Calculated properties

ωB97M-V//ωB97X-D3(BJ) run on the gas-phase dissociation SiF(OH)⁺ → Si(OH)⁺ + F (remark: not checked against measurements) finished: dissociation energy at 0 K = 3.10 eV